Compound & Space group & Theory & E_form [eV per atom] \\
\hline
BaMg4Au4 & P42/nmc & DFT-r2SCAN & -0.59 \\
BaNp2N4 & Fd-3m & DFT-r2SCAN & -1.36 \\
monoclinic MnCs4Cl6 & Cc, No. 9 & r2SCAN+U+rVV10 & -2.08 \\
hexagonal AlZn3Zr2 & P63/mmc, No. 194 & DFT-r2SCAN & -0.44 \\